| Crystal | Space group | Theory | Result | observed |
|---|---|---|---|---|
| AuIn₃O₆ | #2 | r2SCAN | average on-site force constant of Au 481 N/m; average on-site force constant of In 233 N/m; average on-site force constant of O 200 N/m | - |
| β-Ga2O3 | C2/m | r2SCAN | εs 10.9 | static permittivity 10 (approximate) |